DFT results

We ran r2SCAN on monoclinic In1 N8 Sc6 Y1 in C2/m and found that its mean electron mass is 0.31 electron masses.

We ran HSE06 on rhombohedral Al4 As1 Ga1 P4 in R3m and found that its mean electron mass is 0.32 electron masses.

We ran PBEsol on triclinic As1 Cd1 Ge2 Hg1 P3 in P1 (on the lattice of ZnHgGe2P3As) and found that its mean electron mass is 0.05 electron masses.

We ran HSE06 on MgBeZn4S6 in Cm and found that its mean electron mass is 0.24 electron masses.

When triclinic C6H6Al2F2O4 in P-1 is calculated with r2SCAN+D4, the mean electron mass is 1.41 electron masses.

When rhombohedral At3 P1 in R-3 (-0.75% biaxial strain in the (0001) plane) is calculated with r2SCAN+D3(BJ) (remark: doubtful), the mean electron mass is 0.47 electron masses.

We ran HSE06 on tetragonal Ag2 Ca1 Se4 Sn1 in I-42m (on the lattice of CaAg2SnS4) and found that its mean electron mass is 0.21 electron masses.

When monoclinic C7H8Te in P2_1 is calculated with rVV10 (remark: doubtful), the mean electron mass is 1.91 electron masses.

When C4H6N2O4 in P-1 (at 3 GPa) is calculated with r2SCAN+D3(BJ) (remark: doubtful), the mean electron mass is 3.85 electron masses.

We ran r2SCAN+D3(BJ) on orthorhombic ordered W0.75Mo0.25S2 in Imm2 (-1% biaxial strain in the (010) plane) (remark: doubtful) and found that its mean electron mass is 0.56 electron masses.

When monoclinic C3H9BrSn in P2_1/m is calculated with r2SCAN+D3(BJ)-ATM, the mean electron mass is 0.57 electron masses.

When triclinic C10H4N2S2 in P-1 (-1% biaxial strain in the (010) plane) is calculated with rVV10 (remark: doubtful), the mean electron mass is 1.97 electron masses.

When rhombohedral As1 Cl6 Cs1 in R-3m is calculated with PBEsol, the mean electron mass is 0.66 electron masses.

We ran LDA on LiLa2AgO2S2 in P-4m2 and found that its mean electron mass is 0.38 electron masses.

We ran TASK on trigonal O6 Sn2 Te1 in P-31m and found that its mean electron mass is 1.64 electron masses.

We ran rVV10 on triclinic C8H9NOS in P-1 (remark: doubtful) and found that its mean electron mass is 3.43 electron masses.

We ran r2SCAN on monoclinic Lu3 O14 Ta2 Y3 in C2 (+1.2% shear strain between [010] and [001]) and found that its mean electron mass is 1.20 electron masses.

We ran r2SCAN on monoclinic Al1 Ga5 P2 Sb4 in C2 and found that its mean electron mass is 0.08 electron masses.

When tetragonal O5 Pb1 Sr4 in I4/mmm is calculated with r2SCAN, the mean electron mass is 0.23 electron masses.

We ran r2SCAN on hexagonal As1 Ba1 K1 in P-62m (on the lattice of KBaSb) and found that its mean electron mass is 0.16 electron masses.

We ran LDA on orthorhombic Ag1 Se3 Sr1 Y1 in Cmcm and found that its mean electron mass is 0.68 electron masses.

When monoclinic ordered GaI0.5Br0.5 in C2/m is calculated with r2SCAN+D3(BJ) (remark: doubtful), the mean electron mass is 0.16 electron masses.

We ran HSE06 on KMgPO4 in P21/c and found that its mean electron mass is 0.51 electron masses.

When monoclinic Al1 Ge1 Li1 O6 Si1 in P2 (+1% biaxial strain in the (010) plane) is calculated with TASK, the mean electron mass is 0.61 electron masses.